Simulation summary

PBE+rVV10L run on VSnSe4 in P2/m finished: calculated bandgap = 0.00 eV